DFT results

niobium disilicide (NbSi2) [#180], tin on the niobium site
functional: r2SCAN
Bader charge of Sn: 0.41 e
magnetic moment of Sn: 0 μB
relaxation volume: 8.1 Å³
shortest Sn-Si distance: 2.73 Å
shortest Sn-Nb distance: 3.23 Å